First-principles data

Task: estimate the r2SCAN meta-GGA result for polar orthorhombic Hf₀.₅Zr₀.₅O₂ (space group Pca2_1) with 6.25% of the cations replaced by Al and 6.25% by Ta ((001) film, -2% biaxial strain, Hf₁₄Zr₁₄Al₂Ta₂O₆₄ SQS cell, single domain, axis 1 = long axis, axis 3 ∥ P (fluorite reference)) (remark: not checked against measurements).
Answer: elastic constant C11 423 GPa, elastic constant C22 400 GPa, elastic constant C33 410 GPa, elastic constant C23 150 GPa, elastic constant C13 125 GPa and elastic constant C12 179 GPa

Task: estimate the r2SCAN meta-GGA result for polar orthorhombic HfO₂ (space group Pca2_1) with 3.12% of the cations replaced by In and 3.12% by Ta (cell and ions relaxed to zero stress, single Hf₃₀InTaO₆₄ SQS cell, single-domain state, 1 along the long axis, 3 along P measured from the fluorite phase) (remark: not checked against measurements).
Answer: elastic constant C11 374 GPa, elastic constant C22 413 GPa, elastic constant C33 405 GPa, elastic constant C23 133 GPa, elastic constant C13 107 GPa and elastic constant C12 143 GPa

Q: What does r2SCAN+rVV10 give for wurtzite Al₀.₆₇Sc₀.₃₃N doped with Ge (12.5% of cation sites), charge-compensated by cation vacancies (4.17% of cation sites) (zero pressure, one Al₂₄Sc₁₆Ge₆N₄₈ SQS, single-domain state) (remark: not checked against measurements)?
A: The elastic constant C11 is 275 GPa, the elastic constant C12 is 135 GPa, the elastic constant C13 is 111 GPa, the elastic constant C33 is 209 GPa and the elastic constant C44 is 90 GPa.

Task: estimate the DFT (PBEsol) result for wurtzite AlN alloyed with Mg and Ta at 16.7% and 8.33% of the cation sites, respectively ((0001)-oriented film at +3% biaxial strain, single Al₃₆Mg₈Ta₄N₄₈ special quasirandom structure, monodomain) (remark: not checked against measurements).
Answer: elastic constant C11 279 GPa, elastic constant C12 102 GPa, elastic constant C13 110 GPa, elastic constant C33 168 GPa and elastic constant C44 109 GPa